1. Sr5InGa5 (P-6m2), neutral Sr interstitial, 33-atom cell: DFT (r2SCAN) max. displacement of host atoms 1.467 angstrom